Simulation summary

## Pt2 S2 Se4 Ti1 [P-3m1], neutral Ti vacancy, 36-atom cell, μi = μi(pure element)
rVV10 results
formation energy: 5.88 eV